DFT results

Calculations on the point defect Ca_Sc in Sc3IrO6 [#148] (1 in 12) with LDA (remark: doubtful: it includes the strain energy of another functional's geometry) yield a substitution energy of 2.05 eV. Calculations on Ge substituting for B in InAl2BP4 [Amm2] (1 in 4) with rMS-RPBEl (remark: doubtful: it includes the strain energy of another functional's geometry) yield a substitution energy of -0.76 eV. With r²SCAN, we obtain for the point defect Ta_Co in L10 CoPt (1 in 16) a substitution energy of -1.78 eV. With HSE, we obtain for the point defect Ga_Zn in YPdZn [#157] (1 in 9) a substitution energy of -0.57 eV. With r2SCAN+rVV10, we obtain for the point defect Pb_Si in V3Mn4Si [#166] (1 in 4) (remark: doubtful: it includes the strain energy of another functional's geometry) a substitution energy of 3.80 eV. Calculations on the point defect Zn_Ni in Cr3Ni [#223] (1 in 8) with HSE (remark: doubtful: the cells may differ in a second way, such as a distortion that only some of them made, so their differences needn't come from the stated change) yield a substitution energy of -0.15 eV. With r2SCAN+rVV10, we obtain for the point defect Cd_Cu in YCuF6 [#148] (1 in 4) (remark: doubtful: it includes the strain energy of another functional's geometry) a substitution energy of 0.55 eV. Calculations on the point defect P_C in β-Mn-type Mo3Al2C (1 in 4) with GGA-PBEsol yield a substitution energy of -0.13 eV. Calculations on the point defect Be_Ga (site 2 of 3) in InGa5PAs5 [#3] (1 in 10) with GGA-PBEsol yield a substitution energy of 0.63 eV. With r2SCAN+D3(BJ), we obtain for Zr substituting for Nb in Mg3Nb6O11 [P-3m1] (1 in 12) a substitution energy of -0.66 eV. Calculations on the point defect Ge_Ga (next to 4 P) in In5Ga2P5As2 [#8] (1 in 6) with r2SCAN+D3(BJ) (remark: doubtful) yield a substitution energy of 1.44 eV. With GGA-PBEsol, we obtain for the point defect Ge_Cd in B1 CdS (1 in 27) (remark: doubtful) a substitution energy of 0.10 eV. Calculations on the point defect Mg_W in WAl5 [#182] (1 in 8) with PET-OMat-S (machine-learned potential) yield a substitution energy of 1.98 eV. With r2SCAN+D4, we obtain for the point defect As_Se (site 1 of 3) in Hg4Zn2Se3Te3 [#6] (1 in 6) a substitution energy of 1.18 eV. With r²SCAN, we obtain for the point defect S_N (next to 4 Sc) in ordered Sc0.5Al0.5N [#160] (1 in 16) a substitution energy of 1.63 eV. With OFR2, we obtain for the point defect Nb_Ta (next to 4 Mo and 4 W) in ordered TaW0.75Mo0.25 [#47] (1 in 16) (remark: doubtful: it includes the strain energy of another functional's geometry) a substitution energy of 0.11 eV. Calculations on the point defect Sb_S in ordered Mg0.5Hg0.5S [#166] (1 in 14) with WC (remark: doubtful: it includes the strain energy of another functional's geometry) yield a substitution energy of 2.92 eV. Calculations on the point defect Ti_Fe in KFeSe2 [#15] (1 in 8) with r²SCAN yield a substitution energy of -2.11 eV. With r2SCAN+rVV10, we obtain for the point defect Sn_Pt in HfPtSi [#62] (1 in 8) (remark: doubtful: it includes the strain energy of another functional's geometry) a substitution energy of 4.06 eV. Calculations on the point defect P_Se in Ta2CrS5Se [#8] (1 in 4) with r2SCAN+D3(BJ) yield a substitution energy of 1.49 eV. With PET-OMat-S (machine-learned potential), we obtain for the point defect Ga_Al in ordered Hf0.5Ti0.5Pd2Al [#187] (1 in 8) a substitution energy of 0.34 eV. Calculations on Ag substituting for Nb in NbRu2Al [Fm-3m] (1 in 8) with HSE yield a substitution energy of 4.48 eV. With HSE, we obtain for the point defect Si_O (6-fold site) in T′-La2CuO4 [#139] (1 in 20) (remark: doubtful: the cell's symmetry or starting geometry may have kept it from a lower structure) a substitution energy of 1.33 eV. Calculations on the point defect Zn_Al (site 2 of 5) in In2Al5As7 [#8] (1 in 15) with rev-vdW-DF2 (remark: doubtful: it includes the strain energy of another functional's geometry) yield a substitution energy of 1.22 eV.